DFT results

Crystal & Space group & System & Method & Remark & Result & measured \\
\hline
In$_2$Ga$_4$As$_3$NSb$_2$ & P1 & - & r²SCAN & - & density 5.716 g/cm³; mean distance to the nearest neighbour 2.310 Å; lattice constant a 7.020 Å; lattice constant b 7.048 Å; lattice constant c 7.078 Å; mean distance from As to its 4 nearest neighbours 2.532 Å & - \\
Na$_2$LiAlI$_4$ (sodium lithium aluminum iodide) & I4/mmm & - & HSE06 & - & density 3.677 g/cm³; mean distance to the nearest neighbour 3.101 Å; lattice constant a 6.460 Å; lattice constant c 12.71 Å; mean distance from the Al site to its 6 nearest neighbours 3.288 Å & - \\
Cd$_3$PBr$_2$Cl & Pm & - & PBEsol & - & density 4.162 g/cm³; mean distance to the nearest neighbour 2.542 Å; lattice constant a 7.020 Å; lattice constant b 4.359 Å; lattice constant c 7.347 Å; β of the conventional cell 90.09 ° & - \\
HfTa$_2$W$_3$C$_6$ (hafnium tantalum tungsten carbide) & P4/mmm & - & r²SCAN & - & density 14.78 g/cm³; mean distance to the nearest neighbour 2.203 Å; lattice constant a 3.136 Å; lattice constant c 13.29 Å; mean distance from the W site to its 6 nearest neighbours 2.217 Å & - \\
Mg$_3$NiO$_4$ (magnesium nickel oxide) & Pm$\bar{3}$m & uniaxially strained by +3% along [110] & HSE06 & - & density 4.338 g/cm³; mean distance to the nearest neighbour 2.078 Å; shortest distance from Mg to its first shell of neighbours 2.078 Å; longest distance from Mg to its first shell of neighbours 2.123 Å; mean transverse strain -0.584 % & - \\
Ta-Pt-Cu compound TaPt$_2$Cu & I4/mmm & - & r²SCAN & - & density 17.84 g/cm³; mean distance to the nearest neighbour 2.747 Å; lattice constant a 3.915 Å; lattice constant c 7.708 Å; mean distance from the Ta site to its 12 nearest neighbours 2.754 Å & - \\
Mn-Pt compound Mn$_3$Pt$_2$ & P4/mmm & - & PBEsol & not the ground state; doubtful & density 13.54 g/cm³; mean distance to the nearest neighbour 2.606 Å; lattice constant a 2.813 Å; lattice constant c 17.20 Å; mean distance from the Pt site to its first shell of neighbours 2.774 Å & - \\
W-Hg compound W$_3$Hg & Pm$\bar{3}$n & - & PBEsol & - & density 19.15 g/cm³; mean distance to the nearest neighbour 2.611 Å; lattice constant a 5.072 Å; mean distance from the W site to its 14 nearest neighbours 2.947 Å & - \\
Ni2InSb & P-6m2 & - & r²SCAN & - & density 8.609 g/cm³; mean distance to the nearest neighbour 2.535 Å; lattice constant a 3.943 Å; lattice constant c 5.071 Å; mean distance from the In site to its 6 nearest neighbours 2.623 Å & - \\
ordered Hf$_{0.5}$Ti$_{0.5}$GeO$_4$ & Cmm2 & - & r²SCAN & - & density 6.654 g/cm³; mean distance to the nearest neighbour 1.914 Å; lattice constant a 6.393 Å; lattice constant b 6.484 Å; lattice constant c 6.015 Å; mean distance from the Ti site to its 6 nearest neighbours 1.969 Å & - \\
Ti-Nb-Mo-Cu compound TiNbMoCu & F$\bar{4}$3m & +1% biaxial strain parallel to (001) & r²SCAN & - & density 7.978 g/cm³; mean distance to the nearest neighbour 2.728 Å; shortest distance from Nb to its first shell of neighbours 2.728 Å; longest distance from Nb to its first shell of neighbours 2.728 Å; strain normal to the (001) plane -1.317 % & - \\
Zr-V-Mo compound ZrV$_4$Mo & F$\bar{4}$3m & - & r²SCAN & - & density 7.101 g/cm³; mean distance to the nearest neighbour 2.669 Å; lattice constant a 7.151 Å; mean distance from the Mo site to its 16 nearest neighbours 2.998 Å & - \\
LiAuMoSe$_4$ (lithium gold molybdenum selenide) & I$\bar{4}$ & - & r²SCAN & - & density 5.351 g/cm³; mean distance to the nearest neighbour 2.401 Å; lattice constant a 5.866 Å; lattice constant c 11.10 Å; mean distance from the Au site to its 4 nearest neighbours 2.578 Å & - \\
Sn2Cd3STe4 & R3m & - & HSE06 & - & density 5.193 g/cm³; mean distance to the nearest neighbour 2.811 Å; lattice constant a 4.715 Å; lattice constant c 55.65 Å; mean distance from the Sn site to its 4 nearest neighbours 2.957 Å & - \\
RbAuF4 & Immm & - & r²SCAN & - & density 5.830 g/cm³; lattice constant b 6.492 Å; lattice constant c 12.11 Å; mean distance from Rb to its 12 nearest neighbours 3.062 Å & RbAuF4 (KBrF4 type, I4/mcm): density = 5.25 g/cm³ (powder, X-ray density) \\
ordered W$_{0.5}$Mo$_{0.5}$Se$_{1.5}$Te$_{0.5}$ & P3m1 & - & r2SCAN+D3(BJ) & - & density 8.242 g/cm³; mean distance to the nearest neighbour 2.562 Å; lattice constant a 3.354 Å; lattice constant c 13.33 Å; mean distance from the W site to its 6 nearest neighbours 2.540 Å & - \\